Calculations on Mn at the Σ9 (114)[1-10] symmetric tilt grain boundary in fcc Rh (substituting for Rh on the boundary plane, one solute atom per 1.23 nm²) with r2SCAN meta-GGA (remark: this method missed its lab check) yield an E_seg relative to a substitutional site in bulk Rh (negative if bound) of -0.13 eV.

Calculations on Ni at the coincidence interface of Rh(111) with Ti-terminated TiN(111) (substituting for Rh 1.2 Å from the interface plane, one solute atom per 1.00 nm², matched at 16:13 surface cells, rotated by 13.9°, TiN strained by -0.4% and -0.4%) with r2SCAN meta-GGA (remark: not checked against measurements; an idealized interface, with no sites tried inside the TiN) yield an E_seg relative to a substitutional site in bulk Rh (negative if bound) of -0.12 eV.

With r2SCAN meta-GGA, we obtain for interfacial Sn in the Rh(111)/Al2O3(0001) coincidence interface (alpha polymorph of Al2O3, Al-terminated) (one solute per 0.75 nm² of interface, lattice-matched at 3:1 surface cells with a 30° twist, mismatch strain of -2.2% and -2.2% taken up by Al2O3) (remark: not checked against measurements; an idealized interface, with no sites tried inside the Al2O3; the cell's two interfaces act on each other across the thin layer; a lower structure may exist; a lower, rearranged form isn't counted; the host has moments that may be an artifact) an E_seg,min (from a bulk Rh substitutional site, negative if bound) of -0.28 eV.

Calculations on S at the coincidence interface of Rh(111) with Ti(0001) (most stable interstitial site, one solute atom per 1.00 nm², matched at 16:13 surface cells, rotated by 13.9°, Ti strained by 1.6% and 1.6%) with r2SCAN meta-GGA (remark: not checked against measurements; an idealized interface, with no sites tried inside the Ti; a lower, rearranged form isn't counted) yield an E_seg relative to a substitutional site in bulk Rh (negative if bound) of -1.17 eV.

Calculations on P at the coincidence interface of Rh(111) with Si-terminated 3C-SiC(111) (one solute atom per 0.75 nm², matched at 4:3 surface cells, rotated by 30°, SiC strained by 0.7% and 0.7%) with r2SCAN meta-GGA (remark: not checked against measurements; an idealized interface, with no sites tried inside the SiC) yield an E_seg,min (from a bulk Rh substitutional site, negative if bound) of -0.68 eV.

With r2SCAN meta-GGA, we obtain for interfacial Mn in the Rh(111)/SiO2(0001) coincidence interface (crystalline SiO2, α-quartz structure, O-terminated) (substitutional at the most loosely packed Rh site, 0.81 nm² per solute, 13:4 supercell matching, rotation 13.9°, in-plane strain in SiO2 of -1.5% and -1.5%) (remark: not checked against measurements; an idealized interface, with no sites tried inside the SiO2) an E_seg relative to a substitutional site in bulk Rh (negative if bound) of -0.60 eV.

Calculations on fluorine at the coincidence-lattice interface of rhodium (111) with the nitrogen-terminated (0001) face of WC-type TaN (on the highest-compression Rh site, 1 solute per 1.00 nm², 16:13 surface-cell ratio, 13.9° in-plane rotation, TaN under 1.5% and 1.5% strain) with r2SCAN meta-GGA (remark: not checked against measurements; an idealized interface, with no sites tried inside the TaN) yield an E_seg relative to a substitutional site in bulk Rh (negative if bound) of -0.36 eV.

Calculations on Zn segregant at the coincidence interface between Rh(111) and β-Si3N4(0001) (on the highest-compression Rh site, 1 solute per 1.56 nm², 25:3 surface-cell ratio, 30° in-plane rotation, Si3N4 under 2% and 2% strain) with r2SCAN meta-GGA (remark: not checked against measurements; an idealized interface, with no sites tried inside the Si3N4) yield an E_seg relative to a substitutional site in bulk Rh (negative if bound) of 0.22 eV.

Calculations on Mn segregated to the Rh(111)/Ru(0001) coherent interface (1 solute per 0.75 nm², 1:1 surface unit cell match, twist angle 0°, Ru strain -0.6% and -0.6%) with r2SCAN meta-GGA (remark: not checked against measurements; an idealized interface, with no sites tried inside the Ru) yield an E_seg,min (from a bulk Rh substitutional site, negative if bound) of 0.02 eV.

With r2SCAN meta-GGA, we obtain for Cl dopant at the coincident-lattice interphase boundary between Rh(111) and body-centred cubic Ta(110) (substituting on the most compressed Rh site, one solute atom per 0.75 nm², matched at 6:5 surface cells, rotated by 19.5°, Ta strained by -0.4% and -2.4%) (remark: not checked against measurements; an idealized interface, with no sites tried inside the Ta) an E_seg relative to a substitutional site in bulk Rh (negative if bound) of -0.49 eV.